Simulation summary

At the HSE06 ΔSCF on r2SCAN+rVV10 geometries level, a surface Zn atom (bonded to 3 O, and to Cl of the adsorbate; 1.7 Å below the adsorbate-free surface's top heavy atom) beside reacted BCl3 (split into BCl2 (on O and Zn) and Cl (on Ga)) on clean a-InGaZnO4 slab (coverage 0.86 per nm²) (remark: its lab check passed, but had no case like this; one small patch, and a learned potential made the glass; its calibration, in a metal, may not carry over; other products may be lower) shows a BE(Zn 2p3/2) relative to E_vac of the surface prior to adsorption (single-line experimental calibration) of 1027.84 eV.
At the HSE06 ΔSCF on r2SCAN+rVV10 geometries level, a surface Zn atom (bonded to 4 O; 1.2 Å below the adsorbate-free surface's top heavy atom; one of 2 alike) beside the adsorbed product of the step O-H* + ZnEt2 → O-ZnEt* + C2H6 on hydroxylated w-ZnO(0001) with a bridging OH coverage of 5.6 nm⁻² (coverage 0.92 per nm²) (remark: its lab check passed, but had no case like this; the slab has an unscreened polarization field; the slab's own field lowers the top's lines by roughly 0.2 eV against the substrate's; its calibration, in a metal, may not carry over; the product may have lower forms) shows a BE(Zn 2p3/2) relative to E_vac of the surface prior to adsorption (single-line experimental calibration) of 1024.46 eV.
At the RPBE ΔSCF on r2SCAN+rVV10 geometries level, a Zn atom (in CH3Zn; bonded to C, and to 3 Ru of the surface) of reacted ZnMe2 (split into CH3Zn (on Ru) and CH3 (on Ru)) on uncovered (0001) face of ruthenium (coverage 0.99 per nm²) (remark: its lab check passed, but had no case like this; its calibration, in a metal, may not carry over; other products may be lower) shows a Zn 2p3/2 BE (vs. E_F, one-point calibration to experiment) of 1020.89 eV.